Computed values

DFT-r2SCAN run on intermetallic W3Ag (space group #71), (010) slab, 4.4 Å film finished: mean nearest-neighbor separation = 2.659 Å, geometric slab thickness excluding atomic radii = 3.684 Å, shortest interatomic distance = 2.510 Å
r²SCAN+SOC run on ordered Sn0.4Ge0.6Se0.8Te0.2 (space group #8), (010) slab, 4.1 Å film (remark: doubtful: it includes the strain energy of another functional's geometry) finished: surface energy γ = 0.18 J m-2
BEEF-vdW run on nickel silicide NiSi2, (311)-cut slab, about 15 Å thick, with Ge for the outermost Si finished: computed E_gap = 0.00 eV
rVV10 run on Ta2Sn3Se10 (space group P-3m1), neutral Li interstitial, 45-atom cell finished: N(E) within ~0.4 eV of EF = 0.397 states/eV per atom
DFT-PBEsol run on intermetallic Fe4Pt (space group #87), (110) slab, 13.8 Å film finished: E_vac − EF = 4.04 eV
DFT-PBEsol run on intermetallic Ca2MgPd2 (space group #71) finished: volume per atom = 22.1 Å^3/atom
DFT-PBEsol run on intermetallic CoNiCuAl3 (space group #99), (110) slab, 6.1 Å film finished: mean nearest-neighbor separation = 2.441 Å, geometric slab thickness excluding atomic radii = 4.234 Å, shortest interatomic distance = 2.370 Å
DFT-PBEsol run on LaGaOS2 (space group Pbcm), P substituting for O, 1 in 8 finished: cell spin magnetic moment = 1 μ_B, largest atomic spin magnetic moment = 0.260 μ_B